Computed values

* Sr₂Cu₂O₅ (Cmcm): DFT-r2SCAN formation energy from the elements -1.74 eV atom⁻¹
* NaAu3O2 (Ibam): DFT-HSE06 formation energy from the elements -0.33 eV atom⁻¹
* CrV₂O₆ (P4₂/mnm): r2SCAN+U formation energy from the elements -2.36 eV atom⁻¹
* CsMnCu3As2 (Pnma): r2SCAN+rVV10 formation energy from the elements -0.30 eV atom⁻¹
* L21 AgAuZn₂: DFT-PBE formation energy from the elements -0.16 eV atom⁻¹
* Cr₂CCl₂ (P6₃/mmc): r2SCAN+rVV10 formation energy from the elements -0.74 eV atom⁻¹
* ZnIn₂Br₄ (P2₁): DFT-PBE formation energy from the elements -0.79 eV atom⁻¹
* LaHfN3 (Pmmn): DFT-HSE06 formation energy from the elements -1.17 eV atom⁻¹
* Ti3MoAs2 (P21/m): DFT-r2SCAN formation energy from the elements -0.80 eV atom⁻¹
* Mn2TlAsTe (I4mm): DFT-r2SCAN formation energy from the elements -0.45 eV atom⁻¹
* SrPd₃Ge₂ (Imma): DFT-r2SCAN formation energy from the elements -0.69 eV atom⁻¹
* CsGaF4 (I41/a): DFT-r2SCAN formation energy from the elements -2.95 eV atom⁻¹